First-principles data

According to DFT-r2SCAN, Ni on C's site in 3C-SiC (F-43m) (charge +2, Ni relaxed off the site, like an interstitial beside a vacancy) has a Ni–Si distance for the 3 nearest Si atoms among the neighbors of Ni and of its initial site of 2.12 Å, a Ni–Si stretching force constant for the 3 nearest Si atoms among the neighbors of Ni and of its initial site of 10.5 eV/Å², a Ni–C distance for the 3 nearest C atoms among the neighbors of Ni and of its initial site of 2.14 Å, a Ni–C stretching force constant for the 3 nearest C atoms among the neighbors of Ni and of its initial site of 3.9 eV/Å², a nickel–silicon separation for the 4th closest Si in the combined coordination environment of Ni and its unrelaxed site of 3.38 Å and a radial force constant for the 4th shortest Ni–Si contact (counting Si atoms neighbouring Ni or its unrelaxed site) of -1.7 eV/Å².